* (100) Ga2InAs2Sb surface (I-4m2), film thickness 8.4 Å: r2SCAN mean distance to the nearest neighbour 2.523 Å, distance between the film's outermost nuclei 6.876 Å, shortest distance between two atoms 2.419 Å
* Cs2SeF2Cl4 (I4/mmm), Al(Se), 1/4 substitution: HSE06 calculated widest gap near the Fermi level 2.994 eV, calculated gap between filled and empty levels 0.496 eV, net spin moment of the cell 1 μB, largest spin moment on one atom 0.143 μB
* PdSrGe3 (I4mm), Au(Pd), 1/5 substitution: HSE06 substitution energy 0.99 eV
* Fe5Ni7 (C2/m), (100) surface, 15.8 Å film: WC density of states within about 0.2 eV of the Fermi level 0.883 states/eV per atom, spin polarisation near the Fermi level -66.85 %, largest spin moment on one atom 3.114 μB
* TiZrSi (P4/nmm): PBEsol (remark: without LO-TO splitting) top optical phonon 357 cm⁻¹
* (010) IrV2Te6 surface (C2/m), film thickness 5.9 Å: HSE06 (remark: doubtful: this k-mesh is coarse for a metal) work function 4.99 eV
* GaIn2Mg3Ca3, (10-10)-cut slab, with a thickness of about 14 Å, orientation given in the ordered crystal's own axes: HISS (remark: doubtful) density of states within about 0.2 eV of the Fermi level 0.418 states/eV per atom
* (100) TiWTa2C4 surface (I-4m2), film thickness 11.0 Å: r²SCAN+SOC density of states within about 0.2 eV of the Fermi level 0.336 states/eV per atom
* (11-20) Sn2Si7C surface (R3m), film thickness 7.7 Å: HSE06 (remark: doubtful: it includes the strain energy of another functional's geometry) surface energy 1.33 J/m²
* LaCoC2 (Cc), Ni substituting for Co, 1 in 8: HSE06 calculated widest gap near the Fermi level 0.347 eV, calculated gap between filled and empty levels 0.000 eV
* CoTa6C3S6 (C2/m), Vac(C) (q = 0) (site 1 of 2), supercell size: 32 atoms: r2SCAN mean outward shift of the defect site's first shell of neighbours 0.064 Å, largest shift of a host atom 0.089 Å
* WTaGeSi3 (P4mm), substitutional vanadium impurity at the W site, 1/4 substitution: WC (remark: doubtful: it includes the strain energy of another functional's geometry) substitution energy -0.37 eV
* ZnPt5As (P4/mmm), Pt(i) (q = 0), supercell size: 28 atoms: HSE06 density of states within about 0.4 eV of the Fermi level 0.371 states/eV per atom
* InZn3Ag4Sr2 (C222), Hg(Zn) (8-fold site), 1/9 substitution: PET-OMat-S (machine-learned potential) substitution energy -0.21 eV
* CaSr3O4 (Pm-3m), S(O) (next to 6 Sr), 1/16 substitution: DD-PBE0 calculated widest gap near the Fermi level 5.555 eV, calculated gap between filled and empty levels 5.555 eV
* A15 Mo3Al (Pm-3n), Sn substituting for Mo, 1 in 24: r²SCAN+SOC (remark: doubtful: it includes the strain energy of another functional's geometry) substitution energy 2.35 eV
* In2ZnBa5 (Pbam): PBEsol (remark: without LO-TO splitting) top optical phonon 121 cm⁻¹
* (010) VAgK2S4 surface (Fddd), film thickness 9.6 Å: PBEsol surface energy 0.26 J/m²
* Cu4Au5Mg (P4/mmm), Cu(Mg) (q = 0), supercell size: 40 atoms: r²SCAN+SOC density of states within about 0.4 eV of the Fermi level 0.285 states/eV per atom
* YKFr2Br6 (Fm-3m), Y(K) (q = 0), 40-atom supercell, elemental reference states: SOGGA defect formation energy 2.60 eV
* SnPt3La (P4mm), Vac(Pt) (q = 0) (10-fold site), supercell size: 30 atoms: mBEEF density of states within about 0.4 eV of the Fermi level 0.432 states/eV per atom
* Zr2CuP (Amm2), Ag substituting for Cu, 1 in 7: SCAN+rVV10 density of states within about 0.4 eV of the Fermi level 0.582 states/eV per atom
* Sn3AlZn4Ba2 (P-4m2), Al(Zn) (q = 0) (site 2 of 3), supercell size: 30 atoms: r2SCAN mean outward shift of the defect site's first shell of neighbours 0.019 Å, largest shift of a host atom 0.026 Å
* In2Te (P-3m1), In(i) (q = 0), supercell size: 54 atoms, chemical potential limit: In-rich: LDA (remark: doubtful: it includes the strain energy of another functional's geometry) defect formation energy 0.57 eV
* 6H-RuBaO3 (P63/mmc), Fe(Ru) (site 2 of 2), 1/6 substitution: r2SCAN lattice constant a 5.727 Å, lattice constant c 14.04 Å, mean distance from the doped site to its 6 nearest neighbours 2.027 Å, change in volume per atom 0.698 %
* NbS2 (R-3m), 2D form, thickness of 4 layers: r²SCAN+D3(BJ) density of states within about 0.2 eV of the Fermi level 0.608 states/eV per atom
* Pd2AgCuIn (R3m), neutral Ag vacancy, 35-atom cell, from the pure elements: r2SCAN defect formation energy 1.32 eV
* (100) CrNa3O4 surface (I-42m), film thickness 5.0 Å: r²SCAN+rVV10 (remark: doubtful: it includes the strain energy of another functional's geometry) surface energy 0.74 J/m²
* (010) Cd2Cs2OSe2 surface (C2/m), film thickness 4.3 Å: EV93 ionization potential 2.56 eV
* Pb5SSe2Te2 (C2/m): r2SCAN calculated band gap 0.74 eV
* Sc3O (P63/mcm), neutral Sc interstitial, 24-atom cell, O-rich: PBEsol defect formation energy 4.97 eV
* HfTe (P4/nmm): r2SCAN density of states within about 0.2 eV of the Fermi level 0.557 states/eV per atom, mean Fermi velocity 3.513 10⁵ m/s